Computed values

amorphous In-Ga-Zn oxide (In:Ga:Zn = 2:1:2), O atom (bonded to 3 In and 1 Zn; 3.76 Å from the defect) at interstitial H (charge +1; as a hydroxyl; nearest metals In at 2.6 Å, In at 2.7 Å, Zn at 2.7 Å, Zn at 2.8 Å and Zn at 3.0 Å) by r2SCAN (remark: such values missed their lab check; a learned potential made the glass) -> NQCC C_Q for ¹⁷O -1.52 MHz, asymmetry parameter η of the electric field gradient tensor 0.63
amorphous Ga-Zn oxide (Ga:Zn = 1:1), O atom (bonded to 2 Ga and 1 Zn at 1.80 to 1.93 Å), defect-free, quenched sample 1 by HSE06 on r2SCAN geometries (remark: such values missed their lab check; a learned potential made the glass) -> NQCC C_Q for ¹⁷O 5.58 MHz
low-density amorphous InGaZnO4 (5.24 g/cm³), O atom (bonded to 2 In and 2 Zn at 1.97 to 2.26 Å), defect-free, melt-quenched sample 7 by r2SCAN with semicore states (remark: such values missed their lab check; a learned potential made the glass) -> NQCC C_Q for ¹⁷O -1.77 MHz
non-crystalline In–Ga–Zn oxide with [In]:[Ga]:[Zn] = 4:1:1, O atom (bonded to 4 In; 3.24 Å from the defect) at interstitial H (charge -1; as H on metal; nearest metals In at 1.8 Å, In at 2.0 Å, In at 2.4 Å, In at 3.2 Å and In at 3.6 Å) by HSE06 on r2SCAN geometries (remark: such values missed their lab check; a learned potential made the glass; the structure isn't a minimum in HSE06; usually not the lowest form at this charge; includes a lasting rearrangement of the glass; the sign means little, as η is near 1) -> NQCC C_Q for ¹⁷O 1.72 MHz
non-crystalline In–Ga–Zn oxide with [In]:[Ga]:[Zn] = 1:1:2, O atom (bonded to 1 Ga and 2 Zn; 3.27 Å from the defect) at interstitial H (charge +1; as a hydroxyl; nearest metals Ga at 2.4 Å, Ga at 2.6 Å, In at 2.8 Å, Zn at 3.1 Å and In at 3.3 Å) by r2SCAN (remark: such values missed their lab check; a learned potential made the glass) -> NQCC C_Q for ¹⁷O 4.97 MHz, asymmetry parameter η of the electric field gradient tensor 0.65
a-InZnO (In:Zn = 1:5), O atom (bonded to 3 Zn; 3.47 Å from the defect) at an O vacancy (charge 0; the missing O was bonded to 1 In and 3 Zn; nearest metals Zn at 1.7 Å, Zn at 1.8 Å, Zn at 2.1 Å, In at 2.2 Å and Zn at 2.9 Å) by LAK on r2SCAN geometries (remark: such values missed their lab check; a learned potential made the glass; it may ionize in a larger cell) -> NQCC C_Q for ¹⁷O 3.84 MHz
non-crystalline In–Ga–Zn oxide with [In]:[Ga]:[Zn] = 5:1:3, O atom (bonded to 4 In; 3.45 Å from the defect) at interstitial H (charge +1; as a hydroxyl; nearest metals Zn at 2.4 Å, In at 2.5 Å, In at 2.8 Å, In at 3.0 Å and In at 3.1 Å) by HSE06 on r2SCAN geometries (remark: such values missed their lab check; a learned potential made the glass; the sign means little, as η is near 1) -> NQCC C_Q for ¹⁷O -2.45 MHz
non-crystalline In–Ga–Zn oxide with [In]:[Ga]:[Zn] = 2:1:1, O atom (bonded to 2 In, 1 Ga and 1 Zn; 2.89 Å from the defect) at interstitial H (charge -1; as H on metal; nearest metals Ga at 1.8 Å, In at 2.0 Å, Zn at 2.5 Å, In at 3.1 Å and Ga at 3.2 Å) by HSE06 on r2SCAN geometries (remark: such values missed their lab check; a learned potential made the glass; usually not the lowest form at this charge) -> NQCC C_Q for ¹⁷O -3.12 MHz